Within LAK, AuCdGe2Sr in I-4m2 (remark: doubtful: it includes the strain energy of another functional's geometry) is found to have a formation energy from the elements of -0.36 eV/atom.

B3C2Gd2 in Cmmm (uniaxial strain ∥ [001]: -0.75%) was studied in DFT (PBEsol), where its longest C bond length in the first coordination shell equals 1.534 Å and its average lateral strain equals 0.177 %.